Simulation summary

formula & space group & functional & remark & formation energy [eV per atom] \\
\hline
monoclinic Nb$_{4}$Cr$_{2}$RuPd & Pm, No. 6 & PET-OMat-S (machine-learned potential) & - & 0.00 \\
orthorhombic InGa$_{7}$Sb$_{8}$ & Fmm2, No. 42 & GGA-PBEsol & - & -0.11 \\
rhombohedral Y$_{8}$PtP$_{3}$Te$_{4}$ & R-3m, No. 166 & LAK & doubtful: it includes the strain energy of another functional's geometry & -1.56 \\
WPt4Cu3 & I4/mmm & GGA-PBEsol & - & -0.19 \\
orthorhombic Ag$_{2}$ClF$_{2}$ & Fddd, No. 70 & SevenNet-l3i5 (machine-learned potential) & - & -0.88 \\
monoclinic AlGa$_{3}$P$_{2}$Sb$_{2}$ & Pm, No. 6 & r²SCAN & - & -0.34 \\
tetragonal VMoFe$_{2}$ & P4/mmm, No. 123 & r²SCAN & - & 0.20 \\
rhombohedral Sc$_{5}$Al$_{3}$N$_{8}$ & R-3m, No. 166 & HSE & - & -1.74 \\
orthorhombic Li$_{3}$Zn$_{5}$Ag$_{6}$ & Amm2, No. 38 & AM05 & doubtful: it includes the strain energy of another functional's geometry & -0.13 \\
tetragonal Rh$_{4}$PdAl$_{5}$ & P4/mmm, No. 123 & HSE & doubtful: it includes the strain energy of another functional's geometry & -1.28 \\
Zn2Se3O & Pn-3m & r²SCAN & - & 0.13 \\
cubic Hf$_{4}$Ir$_{3}$RhAs$_{4}$ & P-43m, No. 215 & LAK & - & -1.02 \\